Computed values

Compound & Space group & Case & Method & Remark & Defect formation enthalpy ΔH_f [eV] \\
\hline
trigonal ZrLiCsF6 & P312 & neutral Li(i), 27-atom supercell, referenced to the pure elements & r²SCAN & - & 0.4 \\
rhombohedral SnPb2Mg2S5 & R3m & neutral V(S) (site 5 of 5), 30-atom supercell, referenced to the pure elements & r2SCAN+SOC & doubtful: it includes the strain energy of another functional's geometry & 2.6 \\
monoclinic B6P5Sb & Cm & neutral Sb(P) (site 4 of 5), 48-atom supercell, referenced to the pure elements & PET-OMAD-S (machine-learned potential) & - & 2.2 \\
orthorhombic Zn5HgS3Se3 & Pmm2 & neutral V(Se) (site 1 of 3), 24-atom supercell, referenced to the pure elements & SevenNet-0+D3(BJ) (machine-learned potential) & - & 1.8 \\
La2Ir2Cu & C2/m & neutral Cu vacancy, 30-atom cell, from the pure elements & r²SCAN & - & 1.0 \\
Sr4MoVO8 & Cmmm & neutral Sr vacancy (site 1 of 2), 28-atom cell, from the pure elements & PBEsol & doubtful & 3.7 \\
monoclinic HgAgPS4 & Pc & neutral V(P), 28-atom supercell, referenced to the pure elements & HSE06 & doubtful: it includes the strain energy of another functional's geometry & 3.8 \\
Hf6Zr2CN7 & Pmmm & neutral Hf vacancy (site 1 of 4), 32-atom cell, from the pure elements & LDA & doubtful: it includes the strain energy of another functional's geometry & 3.6 \\
Sc6Sb2P & P-62m & neutral Sb vacancy, 27-atom cell, from the pure elements & vdW-DF3-opt1 & doubtful: it includes the strain energy of another functional's geometry & 4.0 \\
SrAuSbSe3 & P21/m & neutral Au vacancy, 24-atom cell, from the pure elements & LDA & doubtful: it includes the strain energy of another functional's geometry & 0.7 \\
trigonal Zn8Ca3Sr & P3m1 & neutral V(Zn) (site 1 of 4), 36-atom supercell, referenced to the pure elements & HSE06 & doubtful: it includes the strain energy of another functional's geometry & 1.5 \\
tetragonal Ga4PtRh3Sr2 & P-4m2 & neutral Pt(Ga) (site 2 of 3), 30-atom supercell, referenced to the pure elements & PET-OMat-S (machine-learned potential) & - & 0.7 \\